| formula | symmetry | functional | result |
|---|---|---|---|
| tetragonal Mg7Ag | I4/mmm | DFT-r2SCAN | D(E_F) 0.39 per eV per atom |
| orthorhombic K2ZrSi3O9·H2O | P212121 | r²SCAN + spin-orbit coupling | valence-band spin splitting 0.00 meV; CB spin splitting 0.00 meV |
| rhombohedral Cs2ScInBr6 | R-3 | r²SCAN+rVV10 | compression modulus 19 GPa |
| tetragonal MgHf2Zn2 | P4/mbm | DFT-r2SCAN | Hf 5d orbital occupancy per atom 3.6; normalized first moment of the occupied Hf 5d projected density of states about E_F -1.65 eV; Zn 3d orbital occupancy per atom 9.9; normalized first moment of the occupied Zn 3d projected density of states about E_F -7.38 eV |